{"compound": "Cu7Sn3", "space_group": "C2/m, No. 12", "system": "under uniaxial strain of +3% in the [001] direction", "method": "HSE", "average DOS within approximately ±0.2 eV of the Fermi level [states/eV per atom]": 0.241}